First-principles data

Q: What does MACE-MPA-0 (machine-learned potential) give for the (10-11) surface of MgZrO3 (space group R-3) (8.8 Å film)?
A: The specific surface energy is 1.21 J/m².

Task: estimate the DFT-PBEsol result for the (11-20) surface of Ga5N2P2Sb (space group R3m) (film 5.5 angstroms in thickness) (remark: doubtful: the gap is so narrow that the bands may be crossed or inverted).
Answer: calculated energy band gap 0.02 eV

Task: estimate the SevenNet-0 (machine-learned potential) result for Pd substituting for Al in B2 IrAl (space group Pm-3m) (1 in 16).
Answer: energy of substitution 1.86 eV

Q: What does DFT (LDA) give for the neutral In vacancy (V_{In}) in a sheet of InGa3Se4 (supercell size: 32 atoms)?
A: The calculated largest energy gap near the Fermi level is 1.270 eV and the calculated E_gap (HOMO-LUMO) is 0.000 eV.

Q: What does revM11 give for Y2ScAlO6 (space group R-3)?
A: The calculated largest energy gap near the Fermi level is 11.92 eV and the calculated E_gap (HOMO-LUMO) is 11.92 eV.

Q: What does r²SCAN+SOC give for the (110) surface of V2Ir3Al (space group P4/mmm) (5.9 Å film)?
A: The near-Fermi-level density of states (DOS, window half-width ≈ 0.2 eV) is 0.919 states/eV per atom.

Q: What does DFT-HSE06 give for an isolated sheet of Ag2TcI6 (space group R-3) (number of layers: 2)?
A: The WF is 6.02 eV.

Task: estimate the DFT-r2SCAN result for the neutral Ga vacancy (V_{Ga}) (site 3 of 3) in InGa2AlAs4 (space group Pmm2) (32-atom supercell, referenced to the pure elements).
Answer: E_f 3.80 eV

Task: estimate the DFT-HSE06 result for the (110) surface of Au3Sn2Bi2 (space group C2/m) (film 12.1 angstroms in thickness) (remark: doubtful: it includes the strain energy of another functional's geometry).
Answer: specific surface energy 0.58 J/m²

Task: estimate the PET-OMat-S (machine-learned potential) result for Cd3Zn2S3Te2 (space group Cm) (remark: without LO-TO splitting).
Answer: top zone-centre optical mode 284 cm^-1

Task: estimate the DFT-PBEsol result for the (010) surface of Pb4SnSe4Te (space group Cm) (film 6.5 angstroms in thickness).
Answer: specific surface energy 0.49 J/m²

Task: estimate the r²SCAN-L result for Ca2PdIn (space group P4/mmm).
Answer: near-Fermi-level density of states (DOS, window half-width ≈ 0.2 eV) 0.479 states/eV per atom and mean Fermi velocity ⟨vF⟩ 6.648 10⁵ m/s

Task: estimate the r²SCAN+D3(BJ) result for Sb4S3Te3 (space group P2/m).
Answer: volume 28.5 A^3/atom

Q: What does DFT-HSE06 give for S substituting for O (site 1 of 3) in Ba2Hf3O8 (space group C2/m) (1 in 16)?
A: The cell length a is 12.40 Å, the lattice parameter b is 6.598 Å, the c is 5.574 Å, the ⟨d⟩ from the doped site to its 3 NNs is 2.628 Å and the volumetric strain based on volume per atom is 3.029 %.

Task: estimate the WC result for Fe substituting for Mn (site 2 of 2) in MnP4 (space group Cc) (1 in 8).
Answer: calculated largest energy gap near the Fermi level 0.291 eV and calculated E_gap (HOMO-LUMO) 0.291 eV
In the lab, undoped MnP4 (monoclinic 8-layer (8L), C2/c) shows a band gap of 0.28 eV (single crystal, thermal gap, twice the resistivity activation energy, resistivity vs temperature).

Q: What does DFT-PBEsol give for the (11-20) surface of KCaSbI6 (space group P312) (film 11.8 angstroms in thickness)?
A: The EA is 4.29 eV.